Calculated properties

Formula	Symmetry	Theory	Formation energy [eV per atom]
intermetallic HfPdGa2	#123	HSE06	-0.63